{"compound": "La2AgCu3", "space_group": "Pmm2, #25", "method": "HSE06 hybrid DFT", "remark": "doubtful: it includes the strain energy of another functional's geometry", "formation enthalpy [eV per atom]": -0.21}